First-principles data

[r²SCAN] Ba2S4SeSi in Cm: energy relative to the composition-weighted average of Ba2SiSe5 and Ba2SiS5 in their Cm forms = 3.271 meV/atom